DFT results

Crystal; Space group; Case; Method; Calculated energy band gap [eV]
Ga3 O7 P1; R3m; on the lattice of Al3PO7; DD-RSH-CAM; 8.56